| Formula | Space group | Case | Functional | Remark | Result |
|---|---|---|---|---|---|
| hexagonal AgRh₆Ge₃Sb | P6̄m2 | - | DFT (PBE) | - | magnetic moment 0.00 μB/atom |
| orthorhombic PtLaGeSi₂ | Imm2 | - | r2SCAN meta-GGA | - | volume 19.0 Å³/atom |
| tetragonal ErClF₂ | P4₂/mnm | - | r2SCAN meta-GGA | - | volume 20.7 Å³/atom |
| Sm6Cu16Al7 | Fm-3m | interstitial H | r2SCAN meta-GGA | 4f moments left out | binding energy of one added H atom 1.27 eV; volume that one added H atom takes up -2.2 Å³; change of the cell's net moment with one H atom added 0.00 μB |
| monoclinic tantalum molybdenum nitride TaMo₇N₁₂ | Cm | - | r2SCAN meta-GGA | - | largest atomic moment 0.66 μB; magnetisation 0.00 T; size of the spin polarisation at Fermi level 0.0 %; lead of parallel spins over the best other order -24 meV per magnetic atom |
| LaTaO2F4 | I4/m | - | r2SCAN+rVV10 | - | energy above competing phases 37 meV/atom |
| c-Hf₃N₄ | - | (2 1 1)-oriented surface | r2SCAN meta-GGA | may be polar | surface energy 2.21 J/m2 |
| SiC: 4H-SiC with 1 N added, and 1 C and 1 Si removed, in charge state −1, structure 7ba252 | - | - | PBEsol | - | energy from the start -1.75 eV |